{"formula": "orthorhombic ordered Ba₃Hf₀.₅Zr₁.₅O₇", "sg": "Amm2", "xc": "r2SCAN", "volume [Å3/atom]": 16}
{"formula": "rhombohedral samarium cesium selenide (SmCsSe₂)", "sg": "R3̄m", "xc": "PBEsol", "volume [Å3/atom]": 33}
{"formula": "monoclinic FeRuGa intermetallic", "sg": "Pm", "xc": "PET-OMat-S (machine-learned potential)", "volume [Å3/atom]": 13}
{"formula": "triclinic Sr₂GeAsSb", "sg": "P1̄", "xc": "r2SCAN+D3(BJ)-ATM", "volume [Å3/atom]": 31}